First-principles data

* MgAl$_2$Se$_4$ in R-3m, two-dimensional structure, layer count 2: HSE06+D3 theoretical direct band gap 2.231 eV, hole effective mass m$_h$* harmonically averaged over directions 0.579 mₑ
* Pd$_6$Sb$_2$P in P31m: HSEsol density of states within about 0.4 eV of the Fermi energy 0.442 states/eV per atom
* Ti2CN in P-1, P substituting for C (site 1 of 2), 1 in 6: MS-PBEl (remark: doubtful: it includes the strain energy of another functional's geometry) substitution energy E$_{sub}$ 1.94 eV
* Cu$_2$Sn$_3$ in R-3c: LDA (remark: doubtful: it includes the strain energy of another functional's geometry) formation energy per atom 0.03 eV atom⁻¹
* Hf$_6$CN$_5$ in P2/m, neutral interstitial O, 24-atom cell, μ$_i$ = μ$_i$(pure element): r²SCAN+rVV10 (remark: doubtful: it includes the strain energy of another functional's geometry) E$_f$ -0.76 eV
* (100)-oriented Hf$_2$PdSi$_2$ surface in Immm, 7.6-Å-thick slab: MS0 electron work function 3.97 eV
* (100)-oriented IrPt$_3$ surface in P4/nmm, 5.5-Å-thick slab: PBEsol (remark: doubtful) density of states within about 0.2 eV of the Fermi energy 1.466 states/eV per atom
* HfCrFeAl in F-43m: r2SCAN largest on-site spin moment 3.344 μ_B